Computed values

We ran HSE06 hybrid DFT on a phosphorus–vacancy defect pair (P_Si–V_C) in 4H-SiC (hexagonal Si site plus cubic (k) C site, M(q = 0) = 1 μ_B, M(q = -1) = 0 μ_B) (remark: such values missed their lab check) and found that its relaxation energy in charge state 0, from the equilibrium geometry of charge state -1 is 0.53 eV, its S (q = 0, from the q = -1 geometry) is 17, its effective phonon energy ħΩ in charge state 0, along the 0/-1 configuration coordinate is 27 meV, its relaxation energy in charge state -1, from the equilibrium geometry of charge state 0 is 0.56 eV, its S (q = -1, from the q = 0 geometry) is 13 and its effective phonon energy ħΩ in charge state -1, along the 0/-1 configuration coordinate is 38 meV. We ran TASK on r²SCAN+rVV10 geometries on a shorted capacitor of polar (Pca21) Hf0.5Zr0.5O2 (111) between Pt(111) electrodes (6 cation planes thick, ordered alloy, fcc Pt strained to fit the film, abrupt single-domain model, polarization counted from cubic fluorite, with 1/2 O added for each outermost cation at its top interface, polarized away from the top interface) (remark: not checked against measurements; an electrode reconstructed; an electrode reconstructed in the reference capacitor) and found that its n-type Schottky barrier shift at the top interface with respect to the stoichiometric case is 0.89 eV.